{"formula": "Ag5Pt3", "sg": "No. 166", "xc": "DFT (PBEsol)", "wavenumber of the lowest-lying optical phonon at the Brillouin zone centre (negative if imaginary) [cm⁻¹]": 79.57}
{"formula": "NiRhCo4", "sg": "No. 187", "xc": "PET-OMat-S (machine-learned potential)", "wavenumber of the lowest-lying optical phonon at the Brillouin zone centre (negative if imaginary) [cm⁻¹]": 79.59}
{"formula": "AgCu", "sg": "No. 51", "xc": "MACE-MPA-0 (machine-learned potential)", "wavenumber of the lowest-lying optical phonon at the Brillouin zone centre (negative if imaginary) [cm⁻¹]": 72.31}
{"formula": "C3H6NSb", "sg": "C2/c", "xc": "MACE-MPA-0+D3(BJ) (machine-learned potential)", "wavenumber of the lowest-lying optical phonon at the Brillouin zone centre (negative if imaginary) [cm⁻¹]": 20.03}
{"formula": "ordered Tl2Cd0.5Hg0.5S2", "sg": "No. 10", "xc": "DFT (PBEsol)", "wavenumber of the lowest-lying optical phonon at the Brillouin zone centre (negative if imaginary) [cm⁻¹]": 13.18, "strong-absorption onset (α = 10 μm⁻¹) [eV]": 1.716, "spectral reflectance at 589 nm [%]": 40.70, "real part of the complex refractive index at 589 nm": 4.294, "k at 589 nm": 0.968, "real part of the complex refractive index at 193 nm": 1.059}
{"formula": "Cu4IrMo", "sg": "No. 216", "xc": "DFT (PBEsol)", "wavenumber of the lowest-lying optical phonon at the Brillouin zone centre (negative if imaginary) [cm⁻¹]": 94.18}
{"formula": "Co5MoWTa", "sg": "No. 38", "xc": "DFT (PBEsol)", "wavenumber of the lowest-lying optical phonon at the Brillouin zone centre (negative if imaginary) [cm⁻¹]": 81.06}
{"formula": "CuSr2Sb", "sg": "No. 225", "xc": "DFT (PBEsol)", "wavenumber of the lowest-lying optical phonon at the Brillouin zone centre (negative if imaginary) [cm⁻¹]": 60.51}
{"formula": "PtPd2Yb", "sg": "No. 123", "xc": "HSE06 hybrid DFT", "wavenumber of the lowest-lying optical phonon at the Brillouin zone centre (negative if imaginary) [cm⁻¹]": 94.47}
{"formula": "La2Ni4CuSi3", "sg": "P-4m2", "xc": "SevenNet-0 (machine-learned potential)", "wavenumber of the lowest-lying optical phonon at the Brillouin zone centre (negative if imaginary) [cm⁻¹]": 44.64}
{"formula": "BiGd4SbC4", "sg": "No. 123", "xc": "MACE-MPA-0 (machine-learned potential)", "wavenumber of the lowest-lying optical phonon at the Brillouin zone centre (negative if imaginary) [cm⁻¹]": -329.4}
{"formula": "YPd2Ge2", "sg": "P4/nmm", "xc": "PET-OMat-S (machine-learned potential)", "wavenumber of the lowest-lying optical phonon at the Brillouin zone centre (negative if imaginary) [cm⁻¹]": 41.57}
{"formula": "C10H8I2N2Pt", "sg": "No. 15", "xc": "r2SCAN+D3(BJ)", "wavenumber of the lowest-lying optical phonon at the Brillouin zone centre (negative if imaginary) [cm⁻¹]": 14.23}
{"formula": "CoReSi", "sg": "No. 189", "xc": "MACE-MPA-0 (machine-learned potential)", "wavenumber of the lowest-lying optical phonon at the Brillouin zone centre (negative if imaginary) [cm⁻¹]": 64.79}
{"formula": "GaMn2Ta", "sg": "No. 123", "xc": "DFT (PBEsol)", "wavenumber of the lowest-lying optical phonon at the Brillouin zone centre (negative if imaginary) [cm⁻¹]": 151.1}
{"formula": "MgAuSb", "sg": "F-43m", "case": "-1% biaxial strain in the (001) plane", "xc": "r2SCAN meta-GGA", "wavenumber of the lowest-lying optical phonon at the Brillouin zone centre (negative if imaginary) [cm⁻¹]": 121.5}
{"formula": "AlB2-type chromium diboride", "sg": "No. 191", "xc": "r2SCAN meta-GGA", "remark": "doubtful", "wavenumber of the lowest-lying optical phonon at the Brillouin zone centre (negative if imaginary) [cm⁻¹]": 423.3}
{"formula": "Hg5Cd2S4Se3", "sg": "No. 160", "xc": "Stillinger-Weber (force field)", "wavenumber of the lowest-lying optical phonon at the Brillouin zone centre (negative if imaginary) [cm⁻¹]": 23.29}
{"formula": "Zn4Pd4Mg", "sg": "No. 139", "xc": "PET-OMat-S (machine-learned potential)", "wavenumber of the lowest-lying optical phonon at the Brillouin zone centre (negative if imaginary) [cm⁻¹]": 100.6}
{"formula": "Ge2H7N3O2", "sg": "No. 2", "xc": "rVV10", "wavenumber of the lowest-lying optical phonon at the Brillouin zone centre (negative if imaginary) [cm⁻¹]": 26.64}
{"formula": "Ga2ZnW", "sg": "No. 119", "xc": "SevenNet-0 (machine-learned potential)", "wavenumber of the lowest-lying optical phonon at the Brillouin zone centre (negative if imaginary) [cm⁻¹]": 51.56}
{"formula": "FeAg2Se2O6", "sg": "No. 166", "xc": "r2SCAN meta-GGA", "remark": "not the ground state", "wavenumber of the lowest-lying optical phonon at the Brillouin zone centre (negative if imaginary) [cm⁻¹]": -79.47}
{"formula": "Mn5Ge", "sg": "No. 189", "xc": "MACE-MPA-0 (machine-learned potential)", "wavenumber of the lowest-lying optical phonon at the Brillouin zone centre (negative if imaginary) [cm⁻¹]": 89.26}
{"formula": "ordered Hf0.5Zr0.5OSe", "sg": "No. 25", "case": "pressure: 6 GPa", "xc": "DFT (PBEsol)", "wavenumber of the lowest-lying optical phonon at the Brillouin zone centre (negative if imaginary) [cm⁻¹]": 53.84}
{"formula": "BaO4", "sg": "No. 15", "xc": "SevenNet-l3i5 (machine-learned potential)", "remark": "doubtful: it relaxed to a cell whose proportions differ from the given one's by over 8%", "wavenumber of the lowest-lying optical phonon at the Brillouin zone centre (negative if imaginary) [cm⁻¹]": 46.26}
{"formula": "Ga2AlSb2As", "sg": "C2221", "xc": "r2SCAN meta-GGA", "wavenumber of the lowest-lying optical phonon at the Brillouin zone centre (negative if imaginary) [cm⁻¹]": 61.15}
{"formula": "AlFeRuCr", "sg": "No. 216", "xc": "MACE-MPA-0 (machine-learned potential)", "wavenumber of the lowest-lying optical phonon at the Brillouin zone centre (negative if imaginary) [cm⁻¹]": 136.9}
{"formula": "NiIrGe2Si2", "sg": "No. 166", "xc": "MACE-MPA-0 (machine-learned potential)", "wavenumber of the lowest-lying optical phonon at the Brillouin zone centre (negative if imaginary) [cm⁻¹]": 67.83}
{"formula": "SnNiRe", "sg": "No. 216", "xc": "PET-OMat-S (machine-learned potential)", "wavenumber of the lowest-lying optical phonon at the Brillouin zone centre (negative if imaginary) [cm⁻¹]": 141.2}
{"formula": "BeCd3S2Te2", "sg": "No. 25", "xc": "PET-MAD-S 1.6 (machine-learned potential)", "wavenumber of the lowest-lying optical phonon at the Brillouin zone centre (negative if imaginary) [cm⁻¹]": 29.42}
{"formula": "Ni2Pt3CoSi3", "sg": "No. 44", "xc": "MACE-MPA-0 (machine-learned potential)", "wavenumber of the lowest-lying optical phonon at the Brillouin zone centre (negative if imaginary) [cm⁻¹]": -30.42}
{"formula": "V2Si2O7", "sg": "Fd-3m", "xc": "r2SCAN meta-GGA", "wavenumber of the lowest-lying optical phonon at the Brillouin zone centre (negative if imaginary) [cm⁻¹]": -25.27}